Calculated properties

| Compound | Space group | Method | Remark | Highest zone-center phonon frequency [cm-1] |
|---|---|---|---|---|
| B6CdO18Pb8 | R-3 | DFT (r2SCAN) | without LO-TO splitting | 1264 |